{"compound": "Fe3Co2Ni", "space_group": "P4/mmm", "method": "r2SCAN", "mean atomic volume [Å³ per atom]": 11}
{"compound": "NiPd11Tl4H3", "space_group": "P4mm", "method": "r2SCAN", "crystal density [g/cc]": 12.71, "E_hull (compound itself excluded from the hull) [meV atom⁻¹]": 38, "cohesive energy [eV atom⁻¹]": 3.65, "electronic DOS g(E_F) [per eV per atom]": 0.25}
{"compound": "GaTiSbO6", "space_group": "P-31c", "method": "r2SCAN+rVV10", "E_f [eV atom⁻¹]": -2.3}
{"compound": "Cs3Cu5Mg3F24", "space_group": "Cm", "method": "r2SCAN+U", "remark": "the magnetic order is undecided", "magnetic moment [μ_B/atom]": 0.1}
{"compound": "Ca3Co2O5", "space_group": "C2", "method": "r2SCAN+U", "magnetic moment [μ_B/atom]": 0.0}
{"compound": "Sc2Ta2N", "space_group": "P4/nmm", "method": "r2SCAN", "remark": "the magnetic order is undecided", "largest atomic magnetic moment [μ_B]": 0.16, "saturation magnetisation μ_0M_s [T]": 0.07, "absolute DOS spin polarization at E_F [%]": 2, "energy by which FM order is favored over the best competing order [meV per magnetic atom]": 1}
{"compound": "CrRuO4", "space_group": "Cmmm", "method": "r2SCANh", "E_f [eV atom⁻¹]": -1.7}
{"compound": "NiSi", "space_group": "P6/mmm", "method": "r2SCAN", "remark": "the magnetic order is undecided", "magnetic moment [μ_B/atom]": 0.1}
{"compound": "BiAuSc2O6", "space_group": "Cmmm", "method": "r2SCAN+rVV10", "crystal density [g/cc]": 7.55, "E_hull (compound itself excluded from the hull) [meV atom⁻¹]": 4, "cohesive energy [eV atom⁻¹]": 5.54}
{"compound": "Cu2CrO5", "space_group": "C2/c", "method": "HSE06", "mean atomic volume [Å³ per atom]": 12}
{"compound": "MnVF7", "space_group": "C2/m", "method": "r2SCAN+U", "E_f [eV atom⁻¹]": -2.9}
{"compound": "Cs3SmSb2", "space_group": "Pccm", "method": "r2SCAN+rVV10", "crystal density [g/cc]": 4.32, "E_hull (compound itself excluded from the hull) [meV atom⁻¹]": 37}